Simulation summary

| formula | case | theory | remark | result |
|---|---|---|---|---|
| α-cristobalite SiO2(101) with 4.9 single silanols per nm² | band of the O-H stretch of weakly hydrogen-bonded OH bonded to Si (the higher in wavenumber of 2 such; 3 modes per cell) at the reacting site before the step O-H* + RuCpEt(CO)2 → O-Ru(C5H5)(CO)2* + C2H6, 1.6 nm² cell | rev-vdW-DF2 | not checked against measurements | infrared intensity (per cell, field normal to the surface) 6.8 km/mol |
| Ge(100)-(2×1) surface made up of H–Ge–Ge–OH dimers with all OH groups on one side of the row | band of the skeletal bend at Mo bonded to Cl and three O (the higher in wavenumber of 2 such; one mode per cell) at the reacting site after the step O-H* + MoO2Cl2 → O-MoO2Cl* + HCl, 1.3 nm² per periodic cell | GGA-PBEsol | not checked against measurements; the product may have lower forms | infrared intensity (per cell, field normal to the surface) 1.0 km/mol |
| β-Si3N4(0001) with NH2 and NH coverages of 6.0 and 6.0 nm⁻² | band of the antisymmetric deformation of CH3 bonded to C (mixed with the bend of CH bonded to two C and Ru; 3 modes per cell) at the reacting site after the step N-H* + Ru(EtCp)(dmpd) → N-Ru(EtCp)* + Hdmpd (dmpd = 2,4-dimethylpentadienyl), 1.5 nm² per periodic cell | GGA-PBEsol | not checked against measurements; the product may have lower forms; rough, from few k-points | infrared intensity (per cell, summed over both in-plane directions) 18 km/mol |
| adsorbate-free Si(001)-(2x1) | band of the rock of NH2 bonded to Ge (one mode per cell) at the reacting site after the step NH3(g) → NH2* + H* (at neighbouring atoms of two dimers in one row (bare Ge and bare Ge)), 2.4 nm² per periodic cell | r2SCAN+rVV10 | not checked against measurements; the product may have lower forms | infrared intensity (per cell, field normal to the surface) 0.7 km/mol |
| hydroxylated (-111)-oriented monoclinic HfO2 surface with 2.3 × 10¹⁴ terminal and 2.3 × 10¹⁴ bridging OH per cm² | band of the twist of CH2 bonded to C and Si (mixed with the rock of CH3 bonded to C; the higher in wavenumber of 2 such; one mode per cell) at the reacting site after the step O-H* + Si(nPr)Cl3 → O-Si(nPr)Cl2* + HCl, 1.3 nm² per periodic cell | GGA-PBEsol | not checked against measurements; the product may have lower forms; rough, from few k-points | infrared intensity (per cell, summed over both in-plane directions) 2.4 km/mol |
| clean (0001) surface of ruthenium | band of the N-C stretch of CH3 bonded to N (one mode per cell) at the reacting site after the step NMe2* → NMe* + CH3* (earlier: NMe2 is adsorbed alone), 1.0 nm² per periodic cell | GGA-PBEsol | not checked against measurements; the product may have lower forms | infrared intensity (per cell, field normal to the surface) 4.7 km/mol |
| α-Al2O3(0001) (hydroxylated, bridging OH: 15.3 nm⁻²) | band of the antisymmetric Si-C stretch of CH3 bonded to Si (one mode per cell) at the reacting site after the step O-H* + O-SiMe2(NMe2)* → (O)2SiMe2* + HNMe2 (earlier: SiMe2(NMe2)2 binds at O-H and loses NMe2 as HNMe2), 1.4 nm² per periodic cell | rev-vdW-DF2 | not checked against measurements; the product may have lower forms | infrared intensity (per cell, field normal to the surface) 0.0 km/mol |
| bare Mo(110) | band of the W-F stretch of F bonded to W (one mode per cell) at the reacting site after the step WF4* → WF3* + F* (earlier: WF6 dissociates at its bond to F, then the fragment gives F to the face), 1.1 nm² cell | r2SCAN+rVV10 | not checked against measurements; the product may have lower forms | infrared intensity (per cell, field normal to the surface) 99 km/mol |